Simulation summary

Hf3Fe4Si4 (Immm); PBE; shear modulus of elasticity 99 GPa; tensile modulus 247 GPa
MgAl2TiO6 (R3); G₀W₀@r²SCAN, before the exciton; calculated QP gap Eg (G₀W₀, no e–h interaction) 6.22 eV
Ni4Al4Si (P-4c2), non-spin-polarized; r²SCAN; calculated bandgap 0.0 eV
Ba2TaCu3P4 (P4_2/nnm); r²SCAN; bulk modulus K 71 GPa
Cs2(N3)Br (I4/mmm); r²SCAN+rVV10; volumetric mass density 3.90 g/cm^3; energy above the convex hull of competing phases 15 meV atom⁻¹; atomization energy per atom 3.75 eV per atom
Hf2Nb7B2C9 (Cmmm); r²SCAN; cell volume per atom 11 Å³/atom
CoFeF6 (P21/c); r²SCAN+U; volumetric mass density 3.73 g/cm^3; energy above the convex hull of competing phases 3 meV atom⁻¹
Ba2NiSb2 (Ibam); r²SCAN+rVV10; formation energy from the elements -0.9 eV per atom
GaCrReO6 (P4_2nm); r²SCAN+rVV10; volumetric mass density 7.34 g/cm^3; energy above the convex hull of competing phases 24 meV atom⁻¹; atomization energy per atom 5.60 eV per atom
LaBe2P2 (I4/mmm); r²SCAN; volumetric mass density 4.52 g/cm^3; atomization energy per atom 4.52 eV per atom; D(EF) 0.24 per eV per atom
NiMn12Cl21F5 (P1); r²SCAN+U+rVV10 (remark: the magnetic order is undecided); magnetic polarization J 0.86 T
K8Ni2Mo3O16 (P1); r²SCAN+U; cell volume per atom 19 Å³/atom